Task: estimate the r2SCAN result for V₂Zn (Fmmm).
Answer: quadrupole coupling size (Zn) 15.5 MHz and highest NQR line (Zn) 4.27 MHz